Computed values

Compound & Case & Method & Remark & O 1s BE shift (initial state only) vs. mean O BE of the defect-free film [eV] & O 1s BE shift (initial state only, same atom, defective minus pristine) [eV] \\
\hline
amorphous InGaZnO$_{4}$ with a low mass density of 4.75 g cm⁻³ & O atom (bonded to 2 In and 1 Ga; 3.19 Å from the defect) at interstitial H (charge +1; as a hydroxyl; nearest metals Ga at 2.5 Å, In at 2.8 Å, In at 2.9 Å, In at 3.0 Å and In at 3.0 Å) & r2SCAN meta-GGA & not checked against measurements; a learned potential made the glass; includes a lasting rearrangement of the glass; without the cell's charged background, about 0.2 eV higher per unit of positive charge; with the core hole its sign may differ & -0.40 & -0.05 \\